Simulation summary

At the r2SCAN+rVV10 level, BaZr(BO3)2 (space group No. 176) shows a density ρ of 4.41 g/cm^3, a decomposition energy (negative if stable) of -7 meV atom⁻¹ and a cohesive energy (E_coh) of 7.00 eV atom⁻¹.

At the hybrid DFT (HSE06) level, Ag3PSe4 (space group No. 31) shows a calculated direct gap Eg^dir of 1.58 eV.

At the r2SCAN+U level, the lithium cobalt oxide Li3Co2O5 (space group No. 5) shows a maximum local magnetic moment of 0.92 μB, a Js of 0.00 T and an E(lowest non-FM order) − E(FM) of -2 meV per magnetic atom.

At the DFT-PBE level, the terbium titanium germanide TbTiGe (space group No. 129) shows a density ρ of 7.26 g/cm^3, a decomposition energy (negative if stable) of -17 meV atom⁻¹ and a DOS at EF of 0.73 per eV per atom.